Computed values

- triclinic TaV2Ir3Rh3Co3 (P-1): DFT-HSE06 formation energy -0.30 eV per atom